We ran r2SCAN meta-GGA on Cs2PbSeSO8 (R3m) (remark: doubtful: the cell and its end members may not have kept one structure) and found that its energy of mixing ΔE_mix (reference states: Cs2PbSe2O8 and Cs2PbS2O8, both in space group R-3m) is 2.951 meV/atom.